Simulation summary

r²SCAN run on Ca2In4Sn3 [C2/m] finished: plasma frequency = 5.40 eV, root-mean-square Fermi velocity = 7.60 ×10⁵ m/s, electrical resistivity times electron MFP = 13.8 ×10⁻¹⁶ Ω m², lowest free-carrier plasma energy = 4.12 eV, ħω_p (max) = 6.13 eV, product of bulk resistivity and mean free path (ρ0λ) along the optimal axis = 11.1 ×10⁻¹⁶ Ω m²
r²SCAN run on monoclinic BaB4O6F2 [P21/c, no. 14] finished: energy separation between the two highest valence bands = 0.00 eV
r2SCAN+rVV10 shifted to the HSE06 gap run on monoclinic Sr2HoPaBi4 [P2/m, no. 10] (remark: 4f levels left out) finished: calculated offset of the absorption onset above the band gap = 0.10 eV, direct-transition absorption onset at α = 10 × 10⁴ cm⁻¹ = 1.06 eV, linear absorption coefficient (direct transitions, 589 nm) = 44 per μm, ideal solar conversion efficiency of a 0.5 micron thick PV cell without phonon-assisted absorption = 9.9 %
r²SCAN run on monoclinic La8Rh3Ir2 [C2/m, no. 12] finished: ρλ along the worst axis = 32.0 ×10⁻¹⁶ Ω m², spin polarization P of the electric current = 23 %
r²SCAN run on rhombohedral YRh2PdGa4 [R-3m, no. 166] finished: N_4d(EF) of Y in states/(eV·Y atom) = 0.48, N_4d(EF) of Rh in states/(eV·Rh atom) = 0.60, N_4d(EF) of Pd in states/(eV·Pd atom) = 0.26, N_4s(EF) of Ga in states/(eV·Ga atom) = 0.045, N_4p(EF) of Ga in states/(eV·Ga atom) = 0.28
r²SCAN run on SrLa2Ni4Ga2 [C2/m] finished: free-carrier plasma energy without interband screening = 3.12 eV, minimum principal-axis bare plasma energy ħω_p,min = 2.40 eV, lowest bulk plasmon energy = 12.22 eV, localised surface plasmon Q factor (−ε1/ε2) for 633 nm light = 0.06, absorptance averaged over the solar spectrum in the opaque limit = 42 %, T_vis of a 10 nm film = 26 %
r2SCAN shifted to the HSE06 gap run on epsilon-vanadyl phosphate [Cc, no. 9] finished: long-wavelength refractive index = 2.05, ε_inf = 4.20, optical constant n at 589 nm = 2.14, double refraction at long wavelengths = 0.071, birefringence at 589 nm = 0.069, constringence = 14
r²SCAN run on NdZnAsO [P4/nmm] finished: 11 component of the elastic stiffness tensor in Voigt notation = 182 GPa, 12 component of the elastic stiffness tensor in Voigt notation = 38.7 GPa, 13 component of the elastic stiffness tensor in Voigt notation = 43.8 GPa, 33 component of the elastic stiffness tensor in Voigt notation = 108 GPa, 44 component of the elastic stiffness tensor in Voigt notation = 29.1 GPa, 66 component of the elastic stiffness tensor in Voigt notation = 42.9 GPa